Crystal	Case	Theory	Remark	Base-10 logarithm of the per-bond reaction rate in s⁻¹ under equilibrium with the gas phase (p = 1 bar, T = 25 °C)
hydrogenated amorphous Si network (H₁₂Si₁₀₈) in which 10% of the atoms are H	reaction Si-H + H2 → Si-H + H2 of one molecule with one Si-H bond, at one 1.5 Å bond picked for a low transition state, with the attacked Si bonded to 1 H and 3 Si, and the leaving H to 1 Si	transition-state theory on r2SCAN+rVV10	not checked against measurements; a learned potential made the glass; other bonds change too; some cells of the glass have a lower form; may be several orders of magnitude too high; the highest of 2 saddles; a higher saddle may lie on the way; no tunnelling or back reaction	-26.5